Simulation summary

1. Ni substituting for Al at the Σ5 (310)[001] symmetric tilt grain boundary in L1_2-Al3Sc, on the Al site under the strongest compression, 1 solute/1.06 nm²: r2SCAN meta-GGA (remark: not checked against measurements) solute binding energy relative to a substitutional site in bulk Al3Sc, negative if bound -0.65 eV
2. Co_Sc substitutional defect at the Al3Sc(111)/Ti(0001) coincidence-lattice interface, area per solute 0.87 nm², surface cell ratio 1:4, relative rotation 0°, residual Ti strain -1.6% / -1.6%: DFT (PBEsol) (remark: not checked against measurements; an idealized interface, with no sites tried inside the Ti) min E_seg vs. substitutional solute in bulk Al3Sc (E_seg < 0: segregation favored) -1.09 eV
3. Cl substituting for Al at the coincidence interface of Al3Sc(111) with N-terminated wurtzite AlN(000-1), substituting on the most compressed Al site, one solute atom per 1.16 nm², matched at 4:13 surface cells, rotated by 13.9°, AlN strained by 3.2% and 3.2%: r2SCAN meta-GGA (remark: not checked against measurements; an idealized interface, with no sites tried inside the AlN) solute binding energy relative to a substitutional site in bulk Al3Sc, negative if bound -0.92 eV
4. Co in place of Sc at the Al3Sc(111) / TaN(0001) (WC-type, Ta-terminated) coincidence interface, one solute atom per 0.87 nm², with TaN strained -1.6% and -1.6% to fit a 1:4 surface-cell match at 0° rotation: r2SCAN meta-GGA (remark: not checked against measurements; an idealized interface, with no sites tried inside the TaN) min E_seg vs. substitutional solute in bulk Al3Sc (E_seg < 0: segregation favored) -0.68 eV